According to r²SCAN with spin–orbit coupling, cubic MoLi4Br6F (space group #216) has a magnetocrystalline anisotropy constant of -0.0028 MJ/m³ and a magneto-crystalline anisotropy energy E_MCA of -0.0054 meV per magnetic atom.